Computed values

When a tetragonal Nb5SiAs2(100) slab in No. 140 (10.0 Å thick) is calculated with optB88-vdW, the E_vac − EF is 4.43 eV. We ran MACE-MPA-0 (machine-learned potential) on Sc5Rh6Ga in Immm and found that its G_VRH is 61.13 GPa, its E_Hill is 160.6 GPa, its Hill-averaged Poisson ratio is 0.314, its isotropic aggregate VP is 5.375 km/s, its transverse elastic wave velocity in the polycrystal is 2.800 km/s and its Debye temperature ΘD from the average sound velocity is 368.8 K. When a neutral Sc vacancy (14-fold site) in Sc3RuPt2 in P4/mmm (24-atom cell) is calculated with r2SCAN (remark: doubtful), the near-Fermi-level density of states (DOS, window half-width ≈ 0.4 eV) is 0.349 states/eV per atom. When a neutral Ni vacancy in NbFeNiGa in I-4m2 (32-atom cell, from the pure elements) is calculated with PBEsol, the ΔEf is 1.25 eV. When RbTlIn2I4 in P2/m is calculated with LDA, the calculated largest energy gap near the Fermi level is 1.878 eV and the calculated gap between the highest occupied and lowest unoccupied levels is 1.878 eV. We ran PBEsol on orthorhombic ordered ScPt2Si0.5Ge0.5 in No. 38 and found that its isotropic aggregate VP is 4.723 km/s, its transverse elastic wave velocity in the polycrystal is 2.391 km/s and its Debye temperature ΘD from the average sound velocity is 316.9 K. We ran MACE-MPA-0 (machine-learned potential) on Sb replacing Bi (Sb(Bi)) in cubic RhBiS in No. 198 (1/8 substitution) and found that its energy of substitution is -0.39 eV. We ran LDA on L10 FeNi in No. 123 and found that its near-Fermi-level density of states (DOS, window half-width ≈ 0.2 eV) is 0.651 states/eV per atom, its ⟨vF⟩ is 4.370 10⁵ m/s, its spin polarisation near the Fermi level is -32.84 % and its maximum local spin moment is 2.535 μB. In the lab, Fe0.5Ni0.5 (alloy, Fm-3m) shows an ordered moment of 2.54 μB (single crystal, for Fe, 300 K, disordered, neutron scattering).